Calculated properties

## PtMoV2 (P4/mmm, no. 123)
r2SCAN results
N_3d(EF) of V in states/(eV·V atom): 1.19
N_4d(EF) of Mo in states/(eV·Mo atom): 0.26
N_5d(EF) of Pt in states/(eV·Pt atom): 0.51

## Zn4AgPd3La2 (P-4m2, no. 115)
r2SCAN results
N_5d(EF) of La in states/(eV·La atom): 0.99
N_4f(EF) of La in states/(eV·La atom): 0.11
N_4d(EF) of Pd in states/(eV·Pd atom): 0.17
N_4d(EF) of Ag in states/(eV·Ag atom): 0.059
N_3d(EF) of Zn in states/(eV·Zn atom): 0.008